Calculated properties

- tetragonal Nd$_2$AlO$_3$N (#107): r2SCAN phonon cutoff frequency 783 cm⁻¹, zone-center wavenumber ν$_{LO}$ of the highest longitudinal mode 751 cm⁻¹, average phonon frequency 347 cm⁻¹, Debye temperature from the mean lattice vibrational frequency 666 K, width of the largest phonon bandgap 0 cm⁻¹, zero-point energy (ZPE) 64.5 meV per atom
- tetragonal CuMg$_2$GaSe$_4$ (#121): r2SCAN phonon cutoff frequency 342 cm⁻¹, zone-center wavenumber ν$_{LO}$ of the highest longitudinal mode 342 cm⁻¹, average phonon frequency 172 cm⁻¹, Debye temperature from the mean lattice vibrational frequency 331 K, width of the largest phonon bandgap 32 cm⁻¹, zero-point energy (ZPE) 32.1 meV per atom
- tetragonal CsFeF$_4$ (#129): r2SCAN+U (remark: has imaginary modes) phonon cutoff frequency 635 cm⁻¹, zone-center wavenumber ν$_{LO}$ of the highest longitudinal mode 627 cm⁻¹
- CaV2O6 (C2/m): r2SCAN phonon cutoff frequency 984 cm⁻¹, zone-center wavenumber ν$_{LO}$ of the highest longitudinal mode 984 cm⁻¹, average phonon frequency 399 cm⁻¹, Debye temperature from the mean lattice vibrational frequency 765 K, width of the largest phonon bandgap 0 cm⁻¹, zero-point energy (ZPE) 74.1 meV per atom
- orthorhombic ZnBeSe$_2$ (#31): r2SCAN phonon cutoff frequency 522 cm⁻¹, zone-center wavenumber ν$_{LO}$ of the highest longitudinal mode 520 cm⁻¹, average phonon frequency 231 cm⁻¹, Debye temperature from the mean lattice vibrational frequency 442 K, width of the largest phonon bandgap 129 cm⁻¹, zero-point energy (ZPE) 42.9 meV per atom
- FePO4 (Cmcm): r2SCAN+U phonon cutoff frequency 1170 cm⁻¹, zone-center wavenumber ν$_{LO}$ of the highest longitudinal mode 1167 cm⁻¹, average phonon frequency 493 cm⁻¹, Debye temperature from the mean lattice vibrational frequency 947 K, width of the largest phonon bandgap 217 cm⁻¹, zero-point energy (ZPE) 91.8 meV per atom
- orthorhombic MgSiO$_3$ (magnesium metasilicate) (#61): r2SCAN phonon cutoff frequency 1153 cm⁻¹, zone-center wavenumber ν$_{LO}$ of the highest longitudinal mode 1153 cm⁻¹, average phonon frequency 499 cm⁻¹, Debye temperature from the mean lattice vibrational frequency 958 K, width of the largest phonon bandgap 100 cm⁻¹, zero-point energy (ZPE) 92.8 meV per atom [experiment: Debye temperature = 734 K (enstatite, 298 K, from elastic constants)]
- MnSn2(BO3)2 (C2/m): r2SCAN+U+rVV10 phonon cutoff frequency 1389 cm⁻¹, zone-center wavenumber ν$_{LO}$ of the highest longitudinal mode 1389 cm⁻¹, average phonon frequency 456 cm⁻¹, Debye temperature from the mean lattice vibrational frequency 875 K, width of the largest phonon bandgap 226 cm⁻¹, zero-point energy (ZPE) 84.8 meV per atom
- tetragonal ordered Hf$_{0.5}$Zr$_{0.5}$GeO$_4$ (#119): r2SCAN phonon cutoff frequency 946 cm⁻¹, average phonon frequency 402 cm⁻¹, Debye temperature from the mean lattice vibrational frequency 771 K, width of the largest phonon bandgap 153 cm⁻¹, zero-point energy (ZPE) 74.8 meV per atom, specific isochoric heat capacity c$_v$ at T = 298 K 0.401 J g⁻¹ K⁻¹
- Hg4OF6 (P63mc): r2SCAN phonon cutoff frequency 520 cm⁻¹, zone-center wavenumber ν$_{LO}$ of the highest longitudinal mode 520 cm⁻¹, average phonon frequency 188 cm⁻¹, Debye temperature from the mean lattice vibrational frequency 361 K, width of the largest phonon bandgap 42 cm⁻¹, zero-point energy (ZPE) 35.0 meV per atom
- CaBiRhO6 (P-31c): r2SCAN (remark: has imaginary modes; may be too low, without LO-TO splitting) phonon cutoff frequency 651 cm⁻¹
- monoclinic TlPb$_2$Cl$_5$ (#14): r2SCAN+rVV10 phonon cutoff frequency 226 cm⁻¹, zone-center wavenumber ν$_{LO}$ of the highest longitudinal mode 226 cm⁻¹, average phonon frequency 106 cm⁻¹, Debye temperature from the mean lattice vibrational frequency 202 K, width of the largest phonon bandgap 0 cm⁻¹, zero-point energy (ZPE) 19.6 meV per atom
- cubic Si$_7$C (#215): r2SCAN (remark: may be too low, without LO-TO splitting) phonon cutoff frequency 619 cm⁻¹
- monoclinic Sr$_2$PtRuO$_6$ (#12): r2SCAN (remark: may be too low, without LO-TO splitting) phonon cutoff frequency 729 cm⁻¹
- trigonal Mg$_3$Cu$_2$Zn$_2$P$_4$ (#164): r2SCAN (remark: may be too low, without LO-TO splitting) phonon cutoff frequency 382 cm⁻¹
- FeGa (R-3m): r2SCAN phonon cutoff frequency 304 cm⁻¹, average phonon frequency 175 cm⁻¹, Debye temperature from the mean lattice vibrational frequency 337 K, width of the largest phonon bandgap 11 cm⁻¹, zero-point energy (ZPE) 32.6 meV per atom, specific isochoric heat capacity c$_v$ at T = 298 K 0.372 J g⁻¹ K⁻¹
- Bi2Te3 (R3m): r2SCAN+rVV10 phonon cutoff frequency 147 cm⁻¹, average phonon frequency 82 cm⁻¹, Debye temperature from the mean lattice vibrational frequency 157 K, width of the largest phonon bandgap 0 cm⁻¹, zero-point energy (ZPE) 15.2 meV per atom, specific isochoric heat capacity c$_v$ at T = 298 K 0.153 J g⁻¹ K⁻¹ [experiment: Bi2Te3 (R-3m): Debye temperature = 155 K (calorimetric, near 0 K, from T^3 law)]
- monoclinic Sr$_4$GeN$_4$ (#14): r2SCAN phonon cutoff frequency 640 cm⁻¹, zone-center wavenumber ν$_{LO}$ of the highest longitudinal mode 640 cm⁻¹, average phonon frequency 265 cm⁻¹, Debye temperature from the mean lattice vibrational frequency 508 K, width of the largest phonon bandgap 27 cm⁻¹, zero-point energy (ZPE) 49.2 meV per atom
- monoclinic AuPS$_2$ (#6): r2SCAN+rVV10 phonon cutoff frequency 618 cm⁻¹, zone-center wavenumber ν$_{LO}$ of the highest longitudinal mode 613 cm⁻¹, average phonon frequency 241 cm⁻¹, Debye temperature from the mean lattice vibrational frequency 463 K, width of the largest phonon bandgap 7 cm⁻¹, zero-point energy (ZPE) 44.8 meV per atom
- MgGa2SiN4 (I-42m): r2SCAN phonon cutoff frequency 923 cm⁻¹, zone-center wavenumber ν$_{LO}$ of the highest longitudinal mode 923 cm⁻¹, average phonon frequency 477 cm⁻¹, Debye temperature from the mean lattice vibrational frequency 914 K, width of the largest phonon bandgap 88 cm⁻¹, zero-point energy (ZPE) 88.6 meV per atom
- triclinic CeHf$_7$O$_{16}$ (#2): r2SCAN phonon cutoff frequency 780 cm⁻¹, zone-center wavenumber ν$_{LO}$ of the highest longitudinal mode 780 cm⁻¹, average phonon frequency 355 cm⁻¹, Debye temperature from the mean lattice vibrational frequency 681 K, width of the largest phonon bandgap 0 cm⁻¹, zero-point energy (ZPE) 66.0 meV per atom
- AlTaO4 (C2/m): r2SCAN phonon cutoff frequency 1054 cm⁻¹, zone-center wavenumber ν$_{LO}$ of the highest longitudinal mode 1054 cm⁻¹, average phonon frequency 432 cm⁻¹, Debye temperature from the mean lattice vibrational frequency 829 K, width of the largest phonon bandgap 13 cm⁻¹, zero-point energy (ZPE) 80.4 meV per atom
- tetragonal Cu$_2$CrS$_4$ (#121): r2SCAN+rVV10 phonon cutoff frequency 489 cm⁻¹, zone-center wavenumber ν$_{LO}$ of the highest longitudinal mode 487 cm⁻¹, average phonon frequency 248 cm⁻¹, Debye temperature from the mean lattice vibrational frequency 477 K, width of the largest phonon bandgap 90 cm⁻¹, zero-point energy (ZPE) 46.2 meV per atom
- hexagonal BaZnOTe (#186): r2SCAN+rVV10 phonon cutoff frequency 578 cm⁻¹, average phonon frequency 175 cm⁻¹, Debye temperature from the mean lattice vibrational frequency 335 K, width of the largest phonon bandgap 154 cm⁻¹, zero-point energy (ZPE) 32.5 meV per atom, specific isochoric heat capacity c$_v$ at T = 298 K 0.266 J g⁻¹ K⁻¹
- BaFe2(P2O7)F2 (Pmmn): r2SCAN+U phonon cutoff frequency 1207 cm⁻¹, zone-center wavenumber ν$_{LO}$ of the highest longitudinal mode 1203 cm⁻¹, average phonon frequency 421 cm⁻¹, Debye temperature from the mean lattice vibrational frequency 807 K, width of the largest phonon bandgap 182 cm⁻¹, zero-point energy (ZPE) 78.2 meV per atom
- Sr3SmRhO6 (R-3c): r2SCAN phonon cutoff frequency 585 cm⁻¹, zone-center wavenumber ν$_{LO}$ of the highest longitudinal mode 585 cm⁻¹, average phonon frequency 283 cm⁻¹, Debye temperature from the mean lattice vibrational frequency 543 K, width of the largest phonon bandgap 19 cm⁻¹, zero-point energy (ZPE) 52.6 meV per atom
- hexagonal La$_3$MnFeS$_7$ (#173): r2SCAN phonon cutoff frequency 387 cm⁻¹, zone-center wavenumber ν$_{LO}$ of the highest longitudinal mode 387 cm⁻¹, average phonon frequency 184 cm⁻¹, Debye temperature from the mean lattice vibrational frequency 352 K, width of the largest phonon bandgap 46 cm⁻¹, zero-point energy (ZPE) 34.1 meV per atom
- rhombohedral MnZrF$_6$ (manganese hexafluorozirconate) (#148): r2SCAN+U phonon cutoff frequency 634 cm⁻¹, zone-center wavenumber ν$_{LO}$ of the highest longitudinal mode 634 cm⁻¹, average phonon frequency 254 cm⁻¹, Debye temperature from the mean lattice vibrational frequency 488 K, width of the largest phonon bandgap 148 cm⁻¹, zero-point energy (ZPE) 47.3 meV per atom
- trigonal Li$_3$LaBi$_2$ (#164): r2SCAN phonon cutoff frequency 363 cm⁻¹, zone-center wavenumber ν$_{LO}$ of the highest longitudinal mode 349 cm⁻¹, average phonon frequency 176 cm⁻¹, Debye temperature from the mean lattice vibrational frequency 337 K, width of the largest phonon bandgap 39 cm⁻¹, zero-point energy (ZPE) 32.7 meV per atom
- hexagonal NbP (niobium phosphide) (#187): r2SCAN phonon cutoff frequency 394 cm⁻¹, average phonon frequency 271 cm⁻¹, Debye temperature from the mean lattice vibrational frequency 521 K, width of the largest phonon bandgap 21 cm⁻¹, zero-point energy (ZPE) 50.5 meV per atom, specific isochoric heat capacity c$_v$ at T = 298 K 0.346 J g⁻¹ K⁻¹
- cubic LiI (lithium iodide) (#225): r2SCAN+rVV10 phonon cutoff frequency 313 cm⁻¹, zone-center wavenumber ν$_{LO}$ of the highest longitudinal mode 287 cm⁻¹, average phonon frequency 127 cm⁻¹, Debye temperature from the mean lattice vibrational frequency 243 K, width of the largest phonon bandgap 51 cm⁻¹, zero-point energy (ZPE) 23.5 meV per atom [experiment: Debye temperature = 176 K (from elastic constants)]
- cubic CoS$_2$ (cobalt disulfide) (#205): r2SCAN phonon cutoff frequency 447 cm⁻¹, average phonon frequency 266 cm⁻¹, Debye temperature from the mean lattice vibrational frequency 510 K, width of the largest phonon bandgap 74 cm⁻¹, zero-point energy (ZPE) 49.5 meV per atom, specific isochoric heat capacity c$_v$ at T = 298 K 0.526 J g⁻¹ K⁻¹